{"formula": "amorphous ternary oxide containing gallium and zinc in a mole ratio of 5 to 1", "case": "Ga atom (bonded to 4 O at 1.82 to 1.90 Å) (the lower in coupling of 2 such), no defects, quench #5", "xc": "LAK on r²SCAN geometries", "remark": "such values missed their lab check; a learned potential made the glass", "⁷¹Ga quadrupole coupling constant (C_Q) [MHz]": -12.0}